DFT results

Within r2SCAN meta-GGA, SrBiCuS3 (#11) is found to have a ratio of bulk to shear moduli (K/G) of 1.96, a speed of sound (longitudinal) of 4.18 km/s, a transverse sound velocity of 2.30 km/s, a v_m of 2.56 km/s, a Θ_D of 266 K and a minimum lattice thermal conductivity of 0.59 W m⁻¹ K⁻¹.
Within r2SCAN meta-GGA, WMo2Al8 (#12) is found to have a volume-specific absorption cross-section σ_abs/V of a small sphere in H₂O (400–700 nm) of 6.0 μm²/μm³ and a volume-specific absorption cross-section σ_abs/V of a small sphere in H₂O (700–1350 nm) of 1.7 μm²/μm³.
Within r2SCAN+rVV10, Y3Sb2Se (Immm) is found to have a cell volume per atom of 28 A^3/atom.
Within r2SCAN meta-GGA, TaCoNiIr (#47) is found to have a ΔH_f of -0.4 eV per atom.
La2CuMnSe5 (Cmc21) was studied in r2SCAN meta-GGA, where its ρλ figure of merit along the worst transport axis equals 118 ×10⁻¹⁶ Ω m² and its transport spin polarization P_t equals 77 %.
AlTiTaO6 (P-31c) was studied in r2SCAN meta-GGA, where its cell volume per atom equals 10 A^3/atom.
The 151Eu Mössbauer resonance in Pb2EuAl3O8 (#224) was studied in r2SCAN meta-GGA, where its Eu isomer shift relative to EuF3 equals 0.3 mm/s.
Within r2SCAN meta-GGA, CuTiS2 (#160) is found to have an ε_2 at 3 eV excluding the intraband (Drude) term of 11 and an ε_2 at 5 eV excluding the intraband (Drude) term of 5.8.
C10H16MnO9S (#4) was studied in r2SCAN+rVV10, where its paramagnetic Curie temperature θ_p equals -1.4 K.
Within r2SCAN meta-GGA, La5RuSn3 (#193) is found to have a mean Bader basin volume V_Bader of La of 25.7 Å3, a mean Bader basin volume V_Bader of Ru of 27.8 Å3 and a mean Bader basin volume V_Bader of Sn of 43.1 Å3.
C30H32N6NiO4P2S4 (#2) was studied in r2SCAN+rVV10, where its hole effective density of states (Nv) at room temperature equals 2.8e+20 cm^-3, its energy separation to the next valence band of the same spin equals 0.53 eV and its depth of the opposite-spin valence-band top below the VBM equals 0.60 eV.
Ni3InAs (Pmmn) was studied in r2SCAN meta-GGA, where its mean Bader charge on nickel atoms equals -0.09 e, its mean Bader charge on indium atoms equals 0.49 e and its mean Bader charge on arsenic atoms equals -0.22 e.
Within r2SCAN meta-GGA, SrIrPdGe2 (#119) is found to have a germanium 4p occupation number per atom of 3.0 and an E_F-referenced center of mass of the occupied Ge 4p partial DOS of -3.69 eV.
Zr4Zn2N (#227) was studied in r2SCAN meta-GGA, where its volume-specific absorption cross-section σ_abs/V of a small sphere in H₂O (400–700 nm) equals 14 μm²/μm³ and its volume-specific absorption cross-section σ_abs/V of a small sphere in H₂O (700–1350 nm) equals 5.0 μm²/μm³.
Within r2SCAN+rVV10, K2AgNbTe4 (#70) is found to have an electric field gradient (EFG) V_zz at potassium nuclei of 0.46 ×10²¹ V/m², a K quadrupolar asymmetry parameter η_Q of 0.31, a magnitude of the K quadrupole coupling constant of 0.677 MHz, a maximum potassium nuclear quadrupole resonance (NQR) frequency of 0.344 MHz, an electric field gradient (EFG) V_zz at silver nuclei of -4.12 ×10²¹ V/m² and an Ag quadrupolar asymmetry parameter η_Q of 0.20.
SbP3O9 (#20) was studied in r2SCAN meta-GGA, where its hole effective mass along b equals 2.0 m₀, its c-axis hole mass m_h,c equals 2.3 m₀ and its m_h* (∥ a) equals 3.0 m₀.